Calculated properties

Task: estimate the HSE06 result for F_i in a supercell of m-ZrO2(010) between TiN(001) electrode slabs with an added 5.5 O per nm² (at a distance of 10.8 Å from the surface atomic plane of the electrode at interface 1, within monoclinic ZrO2, areal concentration 9.2×10¹³ cm⁻²) (remark: one site in one model).
Answer: defect charge state with EF aligned to the electrode Fermi level -1 e, number of electrons transferred from the defect to the electrode (Bader) -0.37, minimum bond length at the F atom (F–Zr bond) 2.17 Å and charge state of the F atom by Bader charge partitioning -0.81 e